Simulation summary

Formula; Case; Functional; Remark; Result
aqueous conversion of [Mo(OH)5(H2O)]⁻ (distorted octahedral, triplet) to [MoO(OH)3(H2O)]⁻ (trigonal bipyramidal, singlet); balanced by liquid water; PBE0-D3(BJ)/SMD//B3LYP-D4 with no outer waters; not checked against measurements; standard Gibbs energy change at 25 °C 14.5 kJ mol⁻¹
manganese at the Σ5 (310)[001] symmetric tilt grain boundary in fcc iridium; one solute atom per 0.94 nm²; DFT-PBEsol; only its sign in r2SCAN was checked against measurements; Rice-Wang change in cleavage work per impurity atom (negative when embrittling), impurity left in place on cleavage 0.05 eV